First-principles data

Calculations on bis(ethylcyclopentadienyl)ruthenium adsorbed on a full inhibitor layer of acetylacetone (enol) (bound by Hacac → C5H7O2* + H*; 0.7 per nm²) on amorphous SiO$_{2}$ surface bearing 4.1 OH groups per nm² (supercell area of 1.45 nm²) with transition-state theory on ωB97M-V//r2SCAN+rVV10 (remark: not checked against measurements; one patch of a glass that a learned potential made; the slab has a lower form; with estimated vibrations) yield an Arrhenius activation energy of molecular desorption at 250 °C of 1.01 eV, a log10(k$_{des}$/s⁻¹) for molecular desorption at 150 °C of 6.2, a log10(k$_{des}$/s⁻¹) for molecular desorption at 250 °C of 8.5 and a log10(k$_{des}$/s⁻¹) for molecular desorption at 350 °C of 10.1. Calculations on bis(ethylcyclopentadienyl)ruthenium adsorbed on a full inhibitor layer of butanoic acid (bound by nPrCOOH + NH2* → C4H7O2* + NH3; 4.3 per nm²), less one molecule per cell, on amorphous Si$_{3}$N$_{4}$ surface with 4.3 NH$_{2}$ nm⁻² and 4.3 NH nm⁻² (supercell area of 1.16 nm²) with transition-state theory on HSE06-D3(BJ)//r2SCAN+rVV10 (remark: not checked against measurements; one patch of a glass that a learned potential made; the slab has a lower form; with estimated vibrations) yield an Arrhenius activation energy of molecular desorption at 250 °C of 0.66 eV, a log10(k$_{des}$/s⁻¹) for molecular desorption at 150 °C of 10.4, a log10(k$_{des}$/s⁻¹) for molecular desorption at 250 °C of 11.9 and a log10(k$_{des}$/s⁻¹) for molecular desorption at 350 °C of 12.9. With transition-state theory on rev-vdW-DF2//r2SCAN+rVV10, we obtain for (1-ethyl-1,4-cyclohexadiene)(ethylbenzene)ruthenium adsorbed on a full inhibitor layer of acetylacetone (enol) (bound by Hacac → C5H7O2* + ½ H2; 2.5 per nm²), less one molecule per cell, on bare Ru(0001) slab (supercell area of 1.57 nm²) (remark: not checked against measurements; with estimated vibrations) an Arrhenius activation energy of molecular desorption at 250 °C of 0.91 eV, a log10(k$_{des}$/s⁻¹) for molecular desorption at 150 °C of 8.2, a log10(k$_{des}$/s⁻¹) for molecular desorption at 250 °C of 10.3 and a log10(k$_{des}$/s⁻¹) for molecular desorption at 350 °C of 11.7.